Computed values

1. orthorhombic ordered Si0.5Sn0.25Ge0.25 (Pmm2, No. 25): HSE06 calculated largest gap near E_F 0.806 eV, calculated ε(lowest unoccupied) − ε(highest occupied) 0.806 eV
2. orthorhombic ordered W0.75Mo0.25(010) surface (Immm, No. 71), slab thickness = 6.7 Å: SevenNet-l3i5 (machine-learned potential) E_surf 2.91 J/m2